Within r²SCAN, Sc3Pd4In in Im-3m is found to have a ΔHf of -0.83 eV atom⁻¹.

Within r²SCAN, Ti2NiAl3 in P4/mmm is found to have a net magnetic moment μ of 0.00 μB per atom.

Rb2AgNbS4 in Fddd was studied in r²SCAN, where its net magnetic moment μ equals 0.00 μB per atom.

ScZr2In in P4/mmm was studied in GGA-PBEsol, where its ΔHf equals -0.29 eV atom⁻¹.